First-principles data

| formula | case | functional | remark | result |
|---|---|---|---|---|
| a-InGaZnO$_{4}$ obtained at a quenching rate of 3 K ps⁻¹ | O atom (of a hydroxyl; neighbours Zn at 1.97 Å (which has 4 O), Zn at 1.99 Å (5 O); H at 0.972 Å; 0.97 Å from the defect) at interstitial H (charge +1; as a hydroxyl; nearest metals Zn at 2.4 Å, Zn at 2.5 Å, In at 2.7 Å, Ga at 2.7 Å and Zn at 2.8 Å) | HSE06 ΔSCF on r2SCAN geometries | a learned potential made the glass; includes a lasting rearrangement of the glass; without the cell's charged background, about 0.2 eV higher per unit of positive charge | core-level O 1s binding-energy shift (relative to its element's mean in the defect-free film) 1.31 eV |
| (101) surface of α-cristobalite SiO$_{2}$ bearing 2.4 trimethylsiloxy and 2.4 OH groups per square nanometer | O atom (in O3; bonded to O, and to C of the surface; accepting an H bond from O) of reacted O3 (turned into CH3O3 (with CH3 from the slab, on Si)), areal coverage of 0.61 per square nanometer | HSE06 ΔSCF on r2SCAN+rVV10 geometries | not checked against measurements; one of several forms of this termination; other products may be lower; less sure, as electrons probably drifted into a level that the hole pulls down | core-level O 1s binding-energy shift (relative to O bonded to 2 O in gaseous O3) -8.43 eV |